| Compound | Space group | Theory | Result |
|---|---|---|---|
| TiFe$_{6}$Sn$_{6}$ | P6/mmm, no. 191 | r²SCAN | absorptance averaged over the solar spectrum in the opaque limit 44 %; visible light transmittance of a 10 nm film 21 %; spectral width of the indefinite-permittivity range 0.00 eV; mean imaginary part of the interband dielectric function from 800 to 2500 nm 42 |
| Ba3RuO7 | P4/mbm | r²SCAN | absorptance averaged over the solar spectrum in the opaque limit 66 %; visible light transmittance of a 10 nm film 53 %; spectral width of the indefinite-permittivity range 0.00 eV; mean imaginary part of the interband dielectric function from 800 to 2500 nm 9.6 |
| TiTcRhSn | F-43m, no. 216 | r²SCAN | absorptance averaged over the solar spectrum in the opaque limit 45 %; visible light transmittance of a 10 nm film 11 %; mean imaginary part of the interband dielectric function from 800 to 2500 nm 11 |
| SrAl$_{2}$Ge$_{2}$ | P-3m1, no. 164 | r²SCAN | absorptance averaged over the solar spectrum in the opaque limit 58 %; visible light transmittance of a 10 nm film 28 %; spectral width of the indefinite-permittivity range 0.00 eV; mean imaginary part of the interband dielectric function from 800 to 2500 nm 1.2 |
| Sr$_{2}$EuSe$_{3}$ | P-3m1, no. 164 | r²SCAN+rVV10 | absorptance averaged over the solar spectrum in the opaque limit 83 %; visible light transmittance of a 10 nm film 88 %; spectral width of the indefinite-permittivity range 0.00 eV; mean imaginary part of the interband dielectric function from 800 to 2500 nm 1.5 |
| Sc6Zn2CO | Fm-3m | r²SCAN | absorptance averaged over the solar spectrum in the opaque limit 53 %; visible light transmittance of a 10 nm film 26 %; mean imaginary part of the interband dielectric function from 800 to 2500 nm 18 |
| CaMgSn | P-62m | r²SCAN | absorptance averaged over the solar spectrum in the opaque limit 45 %; visible light transmittance of a 10 nm film 14 %; spectral width of the indefinite-permittivity range 0.00 eV; mean imaginary part of the interband dielectric function from 800 to 2500 nm 3.0 |
| titanium(II) sulfide | I4$_{1}$md, no. 109 | r²SCAN | absorptance averaged over the solar spectrum in the opaque limit 49 %; visible light transmittance of a 10 nm film 31 %; spectral width of the indefinite-permittivity range 0.00 eV; mean imaginary part of the interband dielectric function from 800 to 2500 nm 31 |